{"compound": "RbSbSe5Y2", "space_group": "Pm", "method": "r²SCAN+rVV10", "ΔEf [eV/atom]": -1.57}
{"compound": "KTlNi2Cl6", "space_group": "Fm-3m", "system": "transition: Néel", "method": "r²SCAN+rVV10 fit to orders", "θCW (fit to energies of magnetic configurations) [K]": -1063, "magnon bandwidth W from a fit to the energies of magnetic configurations [meV]": 219, "magnon speed from a fit to the energies of magnetic configurations [km s⁻¹]": 90.9}